{"compound": "ordered HgSe0.5Te0.5", "space_group": "No. 115", "method": "GGA-PBEsol", "bulk modulus K [GPa]": 46}
{"compound": "LuYO3", "space_group": "P3m1", "method": "GGA-PBEsol", "bulk modulus K [GPa]": 160}
{"compound": "IrCoNi2Si4", "space_group": "No. 6", "method": "GFN1-xTB (tight binding)", "remark": "doubtful: it relaxed to a cell whose proportions differ from the given one's by over 8%", "bulk modulus K [GPa]": 127}
{"compound": "Lu4Bi3P", "space_group": "No. 221", "system": "on the lattice of Lu4Sb3P", "method": "PET-MAD-S 1.6 (machine-learned potential)", "bulk modulus K [GPa]": 78}
{"compound": "zinc blende Si0.5Ge0.5", "space_group": "No. 216", "method": "GFN1-xTB (tight binding)", "bulk modulus K [GPa]": 76}
{"compound": "ordered InP0.875As0.125", "space_group": "No. 8", "method": "PET-MAD-S 1.6 (machine-learned potential)", "bulk modulus K [GPa]": 63}
{"compound": "ordered CoSi0.25Ge0.75", "space_group": "No. 146", "method": "GGA-PBEsol", "bulk modulus K [GPa]": 197}
{"compound": "Rb4PBr", "space_group": "No. 187", "method": "PBE+D3(BJ)", "bulk modulus K [GPa]": 13}